Simulation summary

When N on As's site next to interstitial H in zinc-blende GaAs (F-43m) (charge 0, spin 1/2, about C3v symmetry, nucleus: N with 1 H at 1.04 Å and 3 Ga at 2.05 Å, part of the defect, 3.23 Å from the atom with the most spin) is calculated with DD-PBE0 on HSE06 geometries, the ¹⁴N isotropic hyperfine coupling constant is 49.9 MHz, the ¹⁴N dipolar HFCC A_dip (A∥ = A_iso + 2A_dip) is 3.27 MHz, the ¹⁴N NQCC is -0.05 MHz and the net spin within the atom's Voronoi cell is 0.064 electrons. We ran transition-state theory on rev-vdW-DF2//r²SCAN+rVV10 on the etch step (*O)SiCl3 + HCl(g) → *OH + SiCl4(g) (HCl breaking the last Si-O back bond; once the site has reacted with 2 HCl) on α-cristobalite SiO2(101) with 4.9 single silanols per nm² (1.63 nm² cell) (remark: r2SCAN+rVV10 missed its lab check on barriers) and found that its log10 of the forward rate per vacant site (s⁻¹) from the gas at a reactant partial pressure of 1 Torr and 25 °C is -20.8, its log10 of the forward rate per vacant site (s⁻¹) from the gas at a reactant partial pressure of 1 Torr and 250 °C is -11.0, its log10 of the forward rate per vacant site (s⁻¹) from the gas at a reactant partial pressure of 1 Torr and 600 °C is -5.7, its log₁₀ of the surface reaction rate constant k (s⁻¹) from the adsorbed state at 25 °C is -18.5, its log₁₀ of the surface reaction rate constant k (s⁻¹) from the adsorbed state at 250 °C is -5.5 and its log₁₀ of the surface reaction rate constant k (s⁻¹) from the adsorbed state at 600 °C is 1.3. We ran r²SCAN-D4/SMD//B3LYP-D4 on F⁻-induced Si–Si bond scission in the silicon model cluster SiH(SiH3)2–SiH3 in water (no further explicit waters, etchant at 1 mol/L, associative path) (remark: this method missed its lab check; with so few waters the separated reactants lie too high, so the etchant seems too reactive) and found that its relative Gibbs energy of the pre-reactive complex (25 °C, separated reactants as zero) is -4.8 kJ/mol, its Gibbs free energy of the first transition state (Si-F bond formation) relative to the separated reactants at 25 °C is -3.1 kJ/mol, its ΔG(INT) vs. separated reactants (adduct, 25 °C) is -29.3 kJ/mol and its Gibbs free energy of the product complex relative to the separated reactants at 25 °C is 26.1 kJ/mol. We ran r²SCAN on HSE06 geometries on Zr_Al-V_Al in AlN (charge +1, spin 3/2, about Cs symmetry, nucleus: Al with 4 N at 1.87 to 1.88 Å, 1.87 Å from the atom with the most spin, mean of 2 alike) (remark: the ground state is unsure; the sign means little, as η is near 1) and found that its ²⁷Al nuclear quadrupole coupling constant (NQCC) is -2.41 MHz.